compound & symmetry & case & method & remark & energy of substitution [eV] \\
\hline
Ir₄La₃P₄ & Immm, no. 71 & Pt at the Ir position (Pt_Ir) (4-fold site), 1 out of 12 & PET-OMat-S (machine-learned potential) & - & 0.16 \\
H4CdCN2OCl2 & P-1 & Se substituting for Cl (2-fold site), 1 in 8 & rVV10 & doubtful: the cell isn't fully relaxed & 2.72 \\
Ga₂Sc₂La & I4/mmm, no. 139 & Zr at the Sc position (Zr_Sc), 1 out of 10 & HSE06 hybrid DFT & - & 0.41 \\
Sr8Sb5Te & I-4 & Ba substituting for Sr (site 1 of 2), 1 in 16 & TM & doubtful: it includes the strain energy of another functional's geometry & 0.02 \\